DFT results

When the reaction C4H10O3P* + H2O → BuPO3H2 + OH* at a full inhibitor layer of butylphosphonic acid (bound by BuPO3H2 + OH* → PC4H10O3* + H2O; 4.5 per nm²) on hydroxylated m-ZrO₂(1̄11) surface (4.5 bridging OH/nm²) (1.33 nm² cell) is calculated with r²SCAN+rVV10 (remark: the reference surface relaxed to a lower form), the zero-point correction to the activation energy measured from the separated reactants is 0.00 eV.
When the reaction Ta-O + H2 → Ta-H + H-O of one molecule with one Ta-O bond in Ta₂O₅ (amorphous) (at one 1.92 Å bond picked for a low transition state, with the attacked Ta bonded to 5 O, and the leaving O to 2 Ta at an angle of 132° to the bond) is calculated with r²SCAN+rVV10 (remark: a learned potential made the glass; reducing the cations instead may be far more favourable; the attacked bond doesn't fully break), the ΔZPE‡ relative to the separated gas molecule and glass host is 0.14 eV and the ΔZPE of reaction (vs. free molecule + bare glass) is 0.23 eV.